Calculated properties

crystal, space group, case, theory, remark, calculated band gap Eg [eV], experiment
NiAs-type SnCu, P63/mmc, +2% biaxial strain in the (0001) plane, HSE06, -, 0.00, -
Bi₂In₂CoAg, "F222, No. 22", -, HSE06, doubtful: it relaxed to a cell whose proportions differ from the given one's by over 8%, 0.00, -
Zn₃Pt₂Sc, "Cmmm, No. 65", -, HSE06, -, 0.00, -
Mg2Se3S, Pm, -, HSE06, -, 1.02, -
GeInF₅, "C2/c, No. 15", -, vdW-DF3-opt1, -, 3.28, -
WOCl4, I4, -0.5% biaxial strain in the (001) plane, HSE06, -, 2.56, -
VNbCl₆, "I4/mmm, No. 139", -, HSE06, not the ground state; doubtful, 1.37, -
InAg₂AlO₄, "P3̄m1, No. 164", -, HSE06, -, 2.08, -
ordered ZnTe₀.₅Se₀.₅, "Cm, No. 8", +1.6% biaxial strain in the (001) plane, mBEEF, -, 1.60, "unstrained ZnTe0.5Se0.5 (alloy, F-43m): band gap = 2.3 eV"
monoclinic zinc tungstate, -, +2.4% uniaxial strain along [001], evGW0@r²SCAN, -, 4.92, -
HgNi₄Sb, "C2/m, No. 12", -, GGA-PBEsol, -, 0.00, -
SrGeNb₂O₈, "C2/m, No. 12", -1% biaxial strain in the (001) plane, rev-vdW-DF2, -, 3.65, -